| Crystal | System | Method | Remark | Widest angle at zirconium between two Zr–N bonds [°] |
|---|---|---|---|---|
| gaseous ZrCp(NMe2)3⁻ | doublet, anion of: (cyclopentadienyl)tris(dimethylamido)zirconium | ωB97X-D3(BJ) | the ion is at best metastable | 111 |